First-principles data

## Pd3Sn/SiGe(100) contact
r2SCAN meta-GGA results
interfacial energy: 0.09 J/m2